crystal & symmetry & system & measured & method & remark & result \\
\hline
Sr2CoZnO2Se2 & #156 & - & - & r²SCAN & not the ground state & direction-averaged hole mass mh (harmonic mean) 0.511 m₀; highest spin magnetic moment among all atomic sites 2.337 Bohr magnetons \\
ScAl5N6 & #157 & - & - & HSE & - & computed E_gap 5.25 eV \\
BaNiBiO6 & #149 & fixed BaPtBiO6 cell & - & GGA-PBEsol & without LO-TO splitting & highest phonon wavenumber at q = 0 (without LO–TO splitting) 561 cm-1 \\
monoclinic CaGe2O5 & - & - & - & DFT-LDA & - & computed E_gap 2.69 eV \\
rock-salt zinc(II) oxide & - & +1.5% strain applied along the [001] axis & unstrained ZnO (rock salt, Fm-3m): density 6.91 g/cm³ & r²SCAN & - & volumetric mass density 6.874 g/cc; mean NN distance 2.128 Å; minimum first-shell distance around Zn 2.128 Å; longest Zn bond length in the first coordination shell 2.171 Å; average Poisson strain -0.540 % \\
Al3P2N & #119 & - & - & WC & doubtful & direction-averaged hole mass mh (harmonic mean) 0.370 m₀ \\
LiSrP & P-6m2 & -2.4% biaxial strain in the (11-20) plane & - & HSE & - & out-of-plane strain normal to (11-20) 0.868 % \\
ZrPt7 & #225 & - & - & MACE-MPA-0 (machine-learned potential) & - & Hill shear modulus 67.89 GPa; polycrystalline Young's modulus (Hill) 185.5 GPa; single-crystal elastic constant C11 291.9 GPa; single-crystal elastic constant C12 200.5 GPa; single-crystal elastic constant C44 88.50 GPa; νH 0.366 \\
TaMoZn4 & #216 & fixed ZrMoZn4 cell & - & GGA-PBEsol & - & near-Fermi-level density of states (DOS, window half-width ≈ 0.2 eV) 0.446 states/eV per atom; intraband plasma frequency ωp (isotropic average) 3.292 eV; orientationally averaged ρλ figure of merit 16.93 10⁻¹⁶ Ω m² \\
Al5N2P2As & #160 & - & - & GGA-PBEsol & - & single-crystal elastic constant C33 237.2 GPa; single-crystal elastic constant C44 37.58 GPa; νH 0.307; theoretical Vickers hardness (Hv, empirical model) 6.665 GPa; polycrystalline P-wave velocity 7.251 km s⁻¹; isotropic aggregate VS 3.824 km s⁻¹ \\
Sc2Co4BCSi2 & Amm2 & - & - & BLYP & - & near-Fermi-level density of states (DOS, window half-width ≈ 0.4 eV) 0.562 states/eV per atom; energy relative to the composition-weighted average of ScCo2BSi and ScCo2CSi in their I4mm forms -4.336 meV per atom \\
TiSnTe4 & #156 & - & - & r²SCAN+rVV10 & - & near-Fermi-level density of states (DOS, window half-width ≈ 0.2 eV) 0.434 states/eV per atom \\